With DFT-r2SCAN, we obtain for Ac2Nb2O7 (space group Fd-3m) a crystallographic density D_x of 7.76 g/cm^3, an E_hull (compound itself excluded from the hull) of 125 meV/atom, a cohesive energy E_c of 6.80 eV per atom and a total DOS at the Fermi energy of 0.27 per eV per atom.

With DFT-r2SCAN, we obtain for GaAlP2 (space group R3m) a crystallographic density D_x of 3.23 g/cm^3, an E_hull (compound itself excluded from the hull) of 3 meV/atom and a cohesive energy E_c of 3.93 eV per atom.

With DFT-r2SCAN, we obtain for HgAs2 (space group P43212) a crystallographic density D_x of 7.35 g/cm^3 and a cohesive energy E_c of 2.07 eV per atom.

As measured, NaLi2PO4 (nalipoite, Pnma) has a density of 2.58 g/cm³ (single crystal). With DFT-r2SCAN, we obtain for NaLi2PO4 (space group Pmn21) a crystallographic density D_x of 2.62 g/cm^3, an E_hull (compound itself excluded from the hull) of -8 meV/atom and a cohesive energy E_c of 4.90 eV per atom.

With DFT-r2SCAN, we obtain for Ti3Po2O10 (space group C2/c, no. 15) a crystallographic density D_x of 6.72 g/cm^3, an E_hull (compound itself excluded from the hull) of 7 meV/atom and a cohesive energy E_c of 5.54 eV per atom.

With r2SCAN+rVV10, we obtain for NaInTe2 (space group I-42d) a crystallographic density D_x of 4.39 g/cm^3, an E_hull (compound itself excluded from the hull) of 23 meV/atom and a cohesive energy E_c of 2.90 eV per atom.

With DFT-r2SCAN, we obtain for Dy2Au2In (space group P4/mbm, no. 127) a crystallographic density D_x of 11.97 g/cm^3, an E_hull (compound itself excluded from the hull) of -13 meV/atom and a total DOS at the Fermi energy of 0.63 per eV per atom.

With DFT-r2SCAN, we obtain for ZnFe2S3 (space group Cmc2_1, no. 36) a crystallographic density D_x of 3.90 g/cm^3, an E_hull (compound itself excluded from the hull) of 58 meV/atom and a cohesive energy E_c of 3.91 eV per atom.

Calculations on Cu2In6O5Br5 (space group Immm) with DFT-r2SCAN yield a crystallographic density D_x of 5.54 g/cm^3, an E_hull (compound itself excluded from the hull) of 57 meV/atom, a cohesive energy E_c of 3.58 eV per atom and a total DOS at the Fermi energy of 0.08 per eV per atom.

Experiment gives TiGe2 (Fddd) a density of 6.69 g/cm³ (TiSi2 type, X-ray). With DFT-PBEsol, we obtain for TiSi2-type titanium digermanide a crystallographic density D_x of 6.90 g/cm^3, an E_hull (compound itself excluded from the hull) of -60 meV/atom and a total DOS at the Fermi energy of 0.36 per eV per atom.

With DFT-r2SCAN, we obtain for InAlO3 (space group Pna2_1, no. 33) a crystallographic density D_x of 5.57 g/cm^3, an E_hull (compound itself excluded from the hull) of 80 meV/atom and a cohesive energy E_c of 5.39 eV per atom.

With r2SCAN+rVV10, we obtain for Ag2Sc4O7 (space group P6_3/mmc, no. 194) a crystallographic density D_x of 4.87 g/cm^3 and a cohesive energy E_c of 6.30 eV per atom.

With DFT-PBEsol, we obtain for Li2ZnGeO4 (lithium zinc germanate) (space group Pmn2_1, no. 31) a crystallographic density D_x of 4.18 g/cm^3 and an E_hull (compound itself excluded from the hull) of -17 meV/atom.

With DFT (LDA), we obtain for ScNiIn (space group P-62m, no. 189) a crystallographic density D_x of 7.27 g/cm^3, an E_hull (compound itself excluded from the hull) of 15 meV/atom and a total DOS at the Fermi energy of 0.88 per eV per atom.

With DFT-r2SCAN, we obtain for FeIn2SnO6 (space group R3, no. 146) a crystallographic density D_x of 6.82 g/cm^3, a cohesive energy E_c of 4.67 eV per atom and a total DOS at the Fermi energy of 0.235 per eV per atom.

Calculations on Nd2Zr3O9 (space group P-1) with DFT-r2SCAN yield a crystallographic density D_x of 6.41 g/cm^3 and an E_hull (compound itself excluded from the hull) of 34 meV/atom.

With DFT-r2SCAN, we obtain for Mg2IrTcO6 (space group R3) a crystallographic density D_x of 6.92 g/cm^3, an E_hull (compound itself excluded from the hull) of 56 meV/atom, a cohesive energy E_c of 5.31 eV per atom and a total DOS at the Fermi energy of 0.02 per eV per atom.

Calculations on Y7ZrW4N16 (space group R-3m, no. 166) with DFT-r2SCAN yield a crystallographic density D_x of 7.07 g/cm^3, an E_hull (compound itself excluded from the hull) of 217 meV/atom, a cohesive energy E_c of 6.38 eV per atom and a total DOS at the Fermi energy of 0.05 per eV per atom.

With r2SCAN+rVV10, we obtain for Re2AgB3 (space group P-3m1, no. 164) a crystallographic density D_x of 13.10 g/cm^3 and an E_hull (compound itself excluded from the hull) of 45 meV/atom.

Calculations on PaTa2B3O12 (space group C2/c, no. 15) with DFT-r2SCAN yield a crystallographic density D_x of 8.09 g/cm^3, an E_hull (compound itself excluded from the hull) of 183 meV/atom and a cohesive energy E_c of 7.04 eV per atom.

With r2SCAN+rVV10, we obtain for SnBi6Sb2Se (space group C2) a crystallographic density D_x of 8.64 g/cm^3, a cohesive energy E_c of 2.75 eV per atom and a total DOS at the Fermi energy of 0.03 per eV per atom.

With DFT-r2SCAN, we obtain for Mo2CuGa2Al3 (space group P-4m2, no. 115) a crystallographic density D_x of 6.88 g/cm^3, a cohesive energy E_c of 4.25 eV per atom and a total DOS at the Fermi energy of 0.091 per eV per atom.

Experiment gives Pb2O3 (monoclinic, P21/c) a density of 10.05 g/cm³. With DFT-r2SCAN, we obtain for Pb2O3 (lead sesquioxide) (space group R-3c, no. 167) a crystallographic density D_x of 9.48 g/cm^3, an E_hull (compound itself excluded from the hull) of 198 meV/atom, a cohesive energy E_c of 3.74 eV per atom and a total DOS at the Fermi energy of 0.56 per eV per atom.

Calculations on Zr3Sn5O16 (space group Cmmm) with DFT-r2SCAN yield a crystallographic density D_x of 6.26 g/cm^3, an E_hull (compound itself excluded from the hull) of 31 meV/atom and a cohesive energy E_c of 5.82 eV per atom.